At the r2SCAN+rVV10 level, a Cl atom (bonded to 2 Al) of intact adsorbed Al2Cl6 on clean Cu(111) surface (surface concentration Γ = 1.14 nm⁻²) (remark: partly dissociated, with a bond stretched by over 18%; at best metastable, as a reacted form is lower) shows a shortest Cl-Al bond distance of 2.24 Å, a distance from Cl to its farthest bonded Al neighbor of 2.34 Å and a height above the topmost non-hydrogen atom of the adsorbate-free surface of 3.6 Å.